{"formula": "polar orthorhombic (Pca21) Hf0.5Zr0.5O2 with In on 12.5% of the cation sites and Nb on 12.5% of the cation sites", "case": "stress-free, one quasi-random Hf12Zr12In4Nb4O64 cell, single domain, axis 1 the long one and 3 along the polarization as counted from fluorite", "xc": "HSE06", "remark": "not checked against measurements", "piezoelectric constant e33 [C/m²]": -1.84, "piezoelectric constant e31 [C/m²]": -3.48, "piezoelectric constant e32 [C/m²]": -2.04, "piezoelectric constant e15 [C/m²]": -0.57, "piezoelectric constant e24 [C/m²]": 0.54}
{"formula": "polar orthorhombic (Pca21) HfO2 with Al on 6.25% of the cation sites and Ta on 6.25% of the cation sites", "case": "(001) layer strained biaxially by -2%, random alloy modelled by a single Hf28Al2Ta2O64 SQS, no domain walls, long axis as 1 and polarization direction as 3, fluorite taken as the nonpolar reference", "xc": "r2SCAN+rVV10", "remark": "not checked against measurements", "piezoelectric constant e33 [C/m²]": -0.83, "piezoelectric constant e31 [C/m²]": -1.28, "piezoelectric constant e32 [C/m²]": -1.55, "piezoelectric constant e15 [C/m²]": -0.18, "piezoelectric constant e24 [C/m²]": 0.66}
{"formula": "ZrO2 (polar orthorhombic Pca2₁) doped with Y on 6.25% of the cation sublattice and charge-balanced by vacancies on 1.56% of O sites", "case": "(111) layer strained biaxially by 0%, random alloy modelled by a single Zr30Y2O63 SQS, no domain walls, long axis as 1 and polarization direction as 3, fluorite taken as the nonpolar reference", "xc": "r2SCAN+rVV10", "remark": "not checked against measurements", "piezoelectric constant e33 [C/m²]": -1.44, "piezoelectric constant e31 [C/m²]": -1.23, "piezoelectric constant e32 [C/m²]": -1.75, "piezoelectric constant e15 [C/m²]": -0.17, "piezoelectric constant e24 [C/m²]": 0.72}
{"formula": "wurtzite-type GaN with magnesium substituted on 12.5% and titanium on 12.5% of the cation sites", "case": "zero stress, one Ga36Mg6Ti6N48 special quasirandom structure (SQS), single-domain", "xc": "r2SCAN+rVV10", "remark": "not checked against measurements", "piezoelectric constant e33 [C/m²]": 1.11, "piezoelectric constant e31 [C/m²]": -0.44, "piezoelectric constant e15 [C/m²]": -0.24, "piezoelectric constant e31,f of a clamped film [C/m²]": -0.83}
{"formula": "Hf0.5Zr0.5O2 (polar orthorhombic Pca2₁) doped with In on 12.5% of the cation sublattice and charge-balanced by vacancies on 3.12% of O sites", "case": "cell and ions relaxed to zero stress, single Hf14Zr14In4O62 SQS cell, single-domain state, 1 along the long axis, 3 along P measured from the fluorite phase", "xc": "r2SCAN+rVV10", "remark": "not checked against measurements; functionals disagree widely", "piezoelectric constant e33 [C/m²]": -0.45}
{"formula": "Gd-substituted wurtzite GaN (16.7% cation-site substitution)", "case": "zero stress, one Ga40Gd8N48 special quasirandom structure (SQS), single-domain", "xc": "PBEsol", "remark": "not checked against measurements", "piezoelectric constant e33 [C/m²]": 1.20, "piezoelectric constant e31 [C/m²]": -0.54, "piezoelectric constant e15 [C/m²]": -0.33, "piezoelectric constant e31,f of a clamped film [C/m²]": -1.02}
{"formula": "Hf0.5Zr0.5O2 (polar orthorhombic Pca2₁) doped with Ca on 3.12% of the cation sublattice and charge-balanced by vacancies on 1.56% of O sites", "case": "(111) layer strained biaxially by +3%, random alloy modelled by a single Zr16Hf15CaO63 SQS, no domain walls, long axis as 1 and polarization direction as 3, fluorite taken as the nonpolar reference", "xc": "r²SCAN", "remark": "not checked against measurements", "piezoelectric constant e33 [C/m²]": -1.56, "piezoelectric constant e31 [C/m²]": -3.68, "piezoelectric constant e32 [C/m²]": -2.38, "piezoelectric constant e15 [C/m²]": -0.54, "piezoelectric constant e24 [C/m²]": 0.76}
{"formula": "Dy-substituted wurtzite GaN (8.33% cation-site substitution)", "case": "zero stress, one Ga44Dy4N48 special quasirandom structure (SQS), single-domain", "xc": "LDA", "remark": "not checked against measurements", "piezoelectric constant e33 [C/m²]": 1.11, "piezoelectric constant e31 [C/m²]": -0.52, "piezoelectric constant e15 [C/m²]": -0.32, "piezoelectric constant e31,f of a clamped film [C/m²]": -0.89}